DFT results

According to r2SCAN, CrFe$_{14}$Ir (space group No. 65) has a magnitude of the spin contribution to the chromium magnetic moment in the presence of SOC of 2.78 μB, a magnitude of the spin contribution to the iron magnetic moment in the presence of SOC of 2.81 μB, a magnitude of the spin contribution to the iridium magnetic moment in the presence of SOC of 0.71 μB and a total spin magnetic moment with spin-orbit coupling of 35.25 μB per formula unit.
According to r2SCAN+rVV10, Bi$_2$Ca$_2$Eu (space group No. 164) has a magnitude of the spin contribution to the europium magnetic moment in the presence of SOC of 6.93 μB.
At the r2SCAN level, IrK$_2$O$_6$Zr (space group No. 225) shows a magnitude of the spin contribution to the iridium magnetic moment in the presence of SOC of 0.91 μB.
At the r2SCAN+U+rVV10 level, BiBr$_5$Mn (space group No. 15) shows a magnitude of the spin contribution to the manganese magnetic moment in the presence of SOC of 4.42 μB.